Formula; Space group; System; Functional; Remark; Result
gas-phase abstraction Ni(Me-amd)2 + H → Ni(CH3NC(CH3)NCH2)(Me-amd) + H2; -; Me-amd: N,N'-dimethylacetamidinate; ωB97X-D3(BJ); spin-contaminated; "activation entropy at 298 K and 1 bar relative to the separated reactants on the doublet surface -108.9 J/(mol K); zero-point energy correction to the activation enthalpy from separated reactants (doublet pathway) 4.3 kJ/mol"
anatase TiO2; I41/amd; Zn on Ti's site, charge 0, atom: Zn with 5 O at 1.94 to 2.15 Å, part of the defect; HSE06 ΔSCF on r²SCAN geometries; "such values missed their lab check, which had only other elements; metastable, as the same atoms form a lower defect"; Zn 2p binding energy minus that of zinc substituting for titanium in charge state -2 0.50 eV
the gas-phase ligand exchange MoI4 + Zn(C2H5)2 → Mo(C2H5)I3 + Zn(C2H5)I; -; -; PBE0-D3(BJ)//ωB97X-D3(BJ); not checked against measurements; ΔrH(298 K) -64.7 kJ/mol
the reaction Rh(EtCp)(cod)* → Rh(cyclo[CCH2CH2CHCHCH2CH2CH])(EtCp)* + H* on Rh(100); -; cod: 1,5-cyclooctadiene; optB88-vdW//rev-vdW-DF2; "this method puts whole depositions too far uphill; an adsorbed state has a lower form, perhaps behind a barrier; an adsorbate's ring lies on the surface, and has nearly left its metal"; surface reaction energy ΔE, each adsorbate in its own cell -2.00 eV
amorphous In-Zn mixed oxide with a molar In-to-Zn ratio of 1:3; -; "Zn atom (bonded to 3 O; 1.15 Å from the defect) at an O vacancy (charge 0; the missing O was bonded to 4 Zn; nearest metals Zn at 1.2 Å, Zn at 1.5 Å, Zn at 2.6 Å, Zn at 3.0 Å and Zn at 3.0 Å)"; LAK on r²SCAN geometries; "such values missed their lab check; a learned potential made the glass; it may ionize in a larger cell; includes a lasting rearrangement of the glass"; ⁶⁷Zn quadrupole coupling C_Q (eQV_zz/h) -15.2 MHz
model 3 of the (Si2O)≡Si• dangling bond near the Si(001)/SiO2 interface; -; 0.7 Å into the Si from interface 2, total charge 0, reaction: Si• + H2O → Si-OH + H; r²SCAN+rVV10 + transition-state theory with a kT/h prefactor; "one path at one site in one model; the bonds that change differ from those named; the released atom ends up bonded, not free; only one step of a longer route, starting from an intermediate; not checked against measurements"; "common logarithm of the zero-point-corrected back-reaction rate in s⁻¹ at 125 °C 2.4; common logarithm of the zero-point-corrected back-reaction rate in s⁻¹ at 400 °C 6.9"
amorphous InGaZnO4 (a-InGaZnO4); -; "In atom (bonded to 5 O; to 6 O without the defect; 2.44 Å from the defect) at an O vacancy holding one H (charge -1; as H on metal; the missing O was bonded to 1 In, 1 Ga and 1 Zn; nearest metals Ga at 1.7 Å, Zn at 1.7 Å, In at 2.4 Å, Ga at 2.6 Å and In at 2.9 Å)"; HSE06 on r²SCAN geometries; "such values missed their lab check, which had only other elements; a learned potential made the glass; it may ionize in a larger cell; metals trap two of the electrons, and in HSE06 such forms are almost never as stable as charge +1"; ¹¹⁵In nuclear quadrupole coupling constant (C_Q) 280 MHz
polar orthorhombic (Pca21) HfO2 with N on 3.12% of the anion sites and H on 3.12% of the anion sites; -; stress-free, Hf32O60N2H2 cell, uniform polarization reversal with the polar and spacer layers swapping roles; r²SCAN+rVV10; "not checked against measurements; another path to the same state is lower"; switching barrier Eb 114.8 meV per formula unit